compound, space group, experiment, functional, result
MnGaV2O8, P-1, -, r²SCAN+U, volume 11.6 Å³ per atom
disodium disilicate (Na2Si2O5), P21/c, "density 2.48 g/cm³ (natrosilite (β), measured specific gravity)", r2SCAN meta-GGA, density 2.49 g/cm³; energy above competing phases 6 meV/atom; cohesive energy 5.58 eV/atom